Calculated properties

1. diamond cubic Si, (111) surface, 12.6 Å film with H-terminated surfaces: DFT-r2SCAN electron affinity χ 3.73 eV
2. Cd4Hg4SSeTe6 [Pmm2]: Stillinger-Weber (force field) isotropic aggregate V_S 1.619 km s⁻¹, Debye temperature from elastic constants 170.4 K
3. omega-Zr [P6/mmm], (0001) surface, 14.5 Å film: vdW-DF-cx DOS within ~0.2 eV of E_F 1.056 states/eV per atom
4. NaCl-type BiLu, (001) surface, d_slab = 6.2 Å: DFT-PBE surface energy γ 0.45 J/m²
5. ordered Mg0.75Zn0.25O [Pm-3m]: DFT-PBE heat of formation -2.37 eV/atom
6. Sc2InN3 [C2/m]: DFT-PBEsol heat of formation -1.31 eV/atom
7. ordered In0.6Ga0.4As [Imm2], (100) surface, d_slab = 6.3 Å: PBE0 electron affinity χ 4.06 eV
8. BiNbLi2O6 [R3]: DFT-PBEsol unit-cell parameter a 5.346 Å, lattice parameter c 14.29 Å